r2SCAN with spin–orbit coupling run on Cs2Li2TiO4 in P-1 finished: valence spin splitting = 0.00 meV, valence spin splitting coefficient α = 0.00 eV Å, conduction spin splitting = 0.00 meV, conduction spin splitting coefficient α = 0.00 eV Å
r2SCAN with spin–orbit coupling run on BiZnO2Cl in P21/m finished: valence spin splitting = 0.00 meV, valence spin splitting coefficient α = 0.00 eV Å, conduction spin splitting = 0.00 meV, conduction spin splitting coefficient α = 0.00 eV Å